Calculations on V₃CoNi₃Si₅ (R3m) with PBEsol yield a density of states N(E) averaged over approximately EF ± 0.4 eV of 0.551 states/eV per atom, a near-EF spin polarization of 1.12 % and a largest local spin magnetic moment μ_spin of 0.402 Bohr magnetons.